First-principles data

monoclinic Ti3Na2F8 (C2/m, #12) was studied in r2SCAN+U, where its rigidity modulus equals 13 GPa and its E-modulus equals 36 GPa.
Within r²SCAN, rhombohedral MoW7 (R-3m, #166) is found to have a rigidity modulus of 158 GPa and an E-modulus of 406 GPa.
Within r2SCAN+rVV10, rhombohedral AlMn2Zn2BiTe4 (R3m, #160) is found to have a rigidity modulus of 18 GPa and an E-modulus of 48 GPa.
Within r2SCAN+rVV10, triclinic Al2MgTeSe3 (P1, #1) is found to have a rigidity modulus of 20 GPa and an E-modulus of 51 GPa.
Within r²SCAN, tetragonal Si3N4 (I-42m, #121) is found to have a rigidity modulus of 137 GPa and an E-modulus of 339 GPa. When Si3N4 (phase not stated) is measured, the shear modulus is 119 GPa. When Si3N4 (β, P63/m) is measured, the Young's modulus is 320 GPa (ceramic, hot-pressed).
orthorhombic Re4Al6La6Sr6Ba3O35 (Immm, #71) was studied in r²SCAN, where its rigidity modulus equals 95 GPa and its E-modulus equals 239 GPa.
tetragonal Pd4Fe12N3 (P4/mmm, #123) was studied in r²SCAN, where its rigidity modulus equals 47 GPa and its E-modulus equals 130 GPa.
Within r²SCAN, tetragonal Cd2Mn4Ba3As4 (I4/mmm, #139) is found to have a rigidity modulus of 16 GPa and an E-modulus of 43 GPa.
orthorhombic Hf2CdSrO6 (Pmc21, #26) was studied in r²SCAN, where its rigidity modulus equals 84 GPa and its E-modulus equals 217 GPa.
Within r2SCAN+U, monoclinic MnFe3O10P2 (C2, #5) is found to have a rigidity modulus of 69 GPa and an E-modulus of 180 GPa.
Within r²SCAN, cubic SnAuAc (F-43m, #216) is found to have a rigidity modulus of 19 GPa and an E-modulus of 51 GPa.
Within r²SCAN, tetragonal Be2BaN2 (I4/mcm, #140) is found to have a rigidity modulus of 64 GPa and an E-modulus of 159 GPa.
Within r²SCAN, cubic Mn3VC (Pm-3m, #221) is found to have a rigidity modulus of 58 GPa and an E-modulus of 148 GPa.
Within r²SCAN, hexagonal MnSrO2 (P63mc, #186) is found to have a rigidity modulus of 33 GPa and an E-modulus of 88 GPa.
Within r²SCAN, Li6MgI8 (Fm-3m) is found to have a rigidity modulus of 12 GPa and an E-modulus of 30 GPa.
orthorhombic AlGaMnTe4 (Pmn21, #31) was studied in r2SCAN+rVV10, where its rigidity modulus equals 15 GPa and its E-modulus equals 40 GPa.
Within r²SCAN, Rb2CaSc2Te5 (R3m) is found to have a rigidity modulus of 19 GPa and an E-modulus of 47 GPa.
Within r²SCAN, Mg8GeSi3O16 (Pm) is found to have a rigidity modulus of 81 GPa and an E-modulus of 201 GPa.
Within r²SCAN, orthorhombic Ca3N2 (Pnma, #62) is found to have a rigidity modulus of 34 GPa and an E-modulus of 87 GPa.
orthorhombic Ta2HfSe4 (Pnnm, #58) was studied in r2SCAN+rVV10, where its rigidity modulus equals 74 GPa and its E-modulus equals 184 GPa.
cubic Ni3Hf (Pm-3m, #221) was studied in r²SCAN, where its rigidity modulus equals 93 GPa and its E-modulus equals 241 GPa.
Within r2SCAN+rVV10, hexagonal V2MgSe3 (P63/mmc, #194) is found to have a rigidity modulus of 49 GPa and an E-modulus of 123 GPa.
rhombohedral SnAuTcTh2Te (R3m, #160) was studied in r²SCAN, where its rigidity modulus equals 36 GPa and its E-modulus equals 97 GPa.
Within r2SCAN+U, monoclinic Ti2Fe2O7 (C2/m, #12) is found to have a rigidity modulus of 82 GPa and an E-modulus of 217 GPa.